Calculated properties

compound & symmetry & method & volumetric mass density [g cm⁻³] & ⟨d$_{NN}$⟩ [Å] & average nearest-neighbor distance around S (CN = 2) [Å] & average nearest-neighbor distance around Se (CN = 2) [Å] \\
\hline
Si2SeS & C2 & r2SCAN+rVV10 & 2.776 & 2.197 & 2.162 & 2.304 \\